DFT results

Crystal & Space group & Method & Remark & Energy of mixing from VRuPt2 and VRuAu2 in the P4/mmm structure [meV/atom] \\
\hline
V2Ru2Pt3Au & Fmmm & DFT-LDA & doubtful: it includes the strain energy of another functional's geometry & 30.37 \\